Simulation summary

At the r2SCAN+rVV10 level, the band of the bend of CH bonded to two C and Ru (the 5th highest in wavenumber of 6 such; 2 modes per cell) at the reacting site after the step RuCp2 → Ru(C5H5)* + C5H5* on iridium(111) carrying a quarter monolayer of oxygen in fcc hollows, (2×2) (computational cell 1.0 nm² in area) (remark: such values missed their lab check in r2SCAN+rVV10; the product may have lower forms) shows a harmonic wavenumber of the band's lowest mode of 901 cm-1 and a harmonic wavenumber of the band's highest mode of 913 cm-1.
At the r2SCAN+rVV10 + harmonic transition-state theory on rescaled rev-vdW-DF2 geometries and vibrations level, outward migration of atomic carbon at the silicon-terminated (021) surface of ZrSi2 (c < a < b axes, C loading 1.6 atoms/nm², from the preferred subsurface site (depth 0–2.58 Å) out to the preferred surface site) (remark: not checked against measurements; a host atom moved far off its site) shows a log10 of the rate constant in s⁻¹ (200 °C) of 1.1, a log10 of the rate constant in s⁻¹ (300 °C) of 3.2 and a log10 of the rate constant in s⁻¹ (400 °C) of 4.6.
According to rev-vdW-DF2, substitutional Sn at a top-layer Si site of the Si/Ti-terminated TiSi(210) surface (in the b < c < a setting) (remark: run without spin, though it may be magnetic) has a height of Sn above the clean surface's top atoms of 0.45 Å, a displacement of Sn from the lattice site of 0.45 Å, a distance from Sn to the nearest Si of 2.62 Å, a distance from Sn to the nearest Ti of 2.73 Å, a Bader charge of Sn of -0.78 e and a largest displacement of a host atom of 0.11 Å.
At the r2SCAN meta-GGA level, Li on Al's site in ScAl7N8 [Cm] (an ordered alloy, on the 2a site with 4 N neighbours at a mean 1.91 Å) (remark: a lower state may be missing; the spin is unsure) shows a unpaired electrons (charge 0) of 0.0, a unpaired electrons (charge -1) of 1 and a unpaired electrons (charge -2) of 0.0.
At the G0W0@ωB97X-D3(BJ)//ωB97X-D3(BJ) level, gaseous In(allyl) (name: (allyl)indium) (remark: not checked against measurements; a structure keeps a stray imaginary mode) shows a binding energy of occupied level 8 (counted from the highest, with levels of like energy grouped) of 18.3 eV, a binding energy of occupied level 9 (counted from the highest, with levels of like energy grouped) of 21.3 eV, a binding energy of occupied level 10 (counted from the highest, with levels of like energy grouped) of 23.8 eV and a binding energy of occupied level 11 (counted from the highest, with levels of like energy grouped) of 25.0 eV.
At the RPBE//r2SCAN+rVV10 level, the etch step *OH + *OH → *O + H2O(g) (H2O forming from OH and a neighbouring OH; once the site has reacted with 2 HF) on pristine bixbyite In2O3(111) (simulation box with 1.78 nm² in-plane area) (remark: not checked against measurements; a better way to the gas may need less; the product is barely a minimum) shows a desorption energy of the gaseous product of 0.67 eV.
According to r2SCAN meta-GGA, rock-salt Al0.75Sc0.25N co-doped with 8.33 at.% Mg and 8.33 at.% Ti (cation basis) (fully relaxed, single Al28Sc12Ti4Mg4N48 SQS) (remark: the same calculation in r2SCAN+rVV10 missed its lab check) has an energy relative to the wurtzite phase of 99.3 meV per formula unit.
At the r2SCAN meta-GGA level, a Zn atom (bonded to 4 O; 2.12 Å from the defect) at an O vacancy (charge +2; the missing O was bonded to 4 Zn; nearest metals Zn at 1.9 Å, Zn at 1.9 Å, Zn at 2.1 Å, Zn at 2.3 Å and Zn at 3.4 Å) in amorphous ternary oxide containing indium and zinc in a mole ratio of 1 to 5 (remark: such values missed their lab check; a learned potential made the glass; includes a lasting rearrangement of the glass) shows a quadrupole coupling C_Q of ⁶⁷Zn of -16.9 MHz and a field-gradient asymmetry η of 0.28.
At the r2SCAN + transition-state theory level, amorphous indium gallium zinc oxide (In:Ga:Zn = 2:1:3 in atomic ratio) with interstitial hydrogen (162-atom supercell, sample 7) (remark: a learned potential made the glass; the activation energy is too high, to judge by measurements) shows a log10 of the diffusivity's Arrhenius prefactor in cm²/s (charge +1, 100 to 400 °C) of -1.8.
According to r2SCAN meta-GGA, an O atom (bonded to 2 Ga and 2 Zn; 2.57 Å from the defect) at an O vacancy with one H 2.5 Å away (charge -1; as H on metal; the missing O was bonded to 1 Ga and 2 Zn; the metals nearest to the vacant site are Ga at 1.6 Å, Zn at 1.7 Å, Zn at 2.2 Å, Ga at 2.9 Å and Ga at 3.3 Å) in amorphous ternary oxide containing gallium and zinc in a mole ratio of 1 to 1 (remark: not checked against measurements; a learned potential made the glass; metals trap two of the electrons; without the cell's charged background, about 0.2 eV higher per unit of positive charge; with the core hole its sign may differ) has an initial-state O 1s binding-energy shift (relative to its element's mean in the defect-free film) of -0.30 eV and an initial-state O 1s binding-energy shift (relative to the same atom without the defect) of 0.08 eV.
According to LAK on r2SCAN geometries, a Ga atom (neighbours O at 1.89, 1.96 and 2.20 Å; H at 1.79 Å; nearest metal Ga at 2.83 Å; 1.79 Å from the defect) with the most spin in its sphere at an O vacancy holding one H (charge 0; as H on metal; the missing O was bonded to 1 In, 1 Ga and 1 Zn; nearest metals In at 2.0 Å, Zn at 2.2 Å, Ga at 2.4 Å, Zn at 3.1 Å and Zn at 3.2 Å) in amorphous multicomponent oxide with In, Ga and Zn cations in a mole ratio of 1:1:2 (remark: not checked against measurements; a learned potential made the glass; it may ionize in a larger cell; the isotropic part lacks core polarization; this form is never the stable one in HSE06) has an isotropic ⁶⁹Ga hyperfine coupling of 3771 MHz, a principal ⁶⁹Ga hyperfine value (smallest in size) of 3712 MHz, a principal ⁶⁹Ga hyperfine value (middle in size) of 3719 MHz and a principal ⁶⁹Ga hyperfine value (largest in size) of 3884 MHz.
According to r2SCAN+rVV10//rev-vdW-DF2, cyclo[CCHCHCHCH] adsorbed on Ru/Si-terminated CsCl-type RuSi(110) precovered with 14.4 Si per nm² (slab area 0.97 × 10⁻¹⁴ cm² per cell) (remark: the same calculation in rev-vdW-DF2 missed its lab check on clean surfaces) has a formation energy (against CH4(g) and H2(g)) of 6.57 eV and a change in adsorption energy from the clean surface (positive if weaker) of 0.15 eV.